Compound; Symmetry; Case; Functional; Result
Al₃CuAs₂Te₂; P4̄m2, No. 115; temperature: 300; r²SCAN; r2SCAN BTE lattice thermal conductivity along c at 300 K 8.24 W m⁻¹ K⁻¹
LaSbSiO6; P312; temperature: 300; r²SCAN; r2SCAN BTE lattice thermal conductivity along c at 300 K 7.63 W m⁻¹ K⁻¹
CdAg₂SiTe₄; I4̄, No. 82; temperature: 300; r²SCAN; r2SCAN BTE lattice thermal conductivity along c at 300 K 1.03 W m⁻¹ K⁻¹
Y2Ni2O7; Fd-3m; temperature: 300, grain: 50; r²SCAN; "r2SCAN BTE lattice thermal conductivity along c at 300 K 9.97 W m⁻¹ K⁻¹; ratio of polycrystalline to single-crystal lattice thermal conductivity for 50 nm grains at 300 K in r2SCAN 48 %"